Computed values

HSE06 run on monoclinic Mn2BiS [C2/m, No. 12] finished: net magnetic moment μ = 2.33 μB/atom
WC run on cubic SrAlO3 [Pm-3m, No. 221], +4.5% shear strain between [110] and [001] finished: mean density of states in a window of roughly ±0.2 eV centred on E_F = 0.724 states/eV per atom, strain energy E_s = 5.214 meV atom⁻¹, shear stress = 3.567 GPa
OFR2 run on Ti4PdPt3Ge4 [P-43m] finished: formation enthalpy = -0.86 eV atom⁻¹
rev-vdW-DF2 run on orthorhombic WMoIrPt [Pmmm, No. 47] finished: mean density of states in a window of roughly ±0.2 eV centred on E_F = 0.603 states/eV per atom, mean Fermi velocity ⟨v_F⟩ = 4.896 10⁵ m/s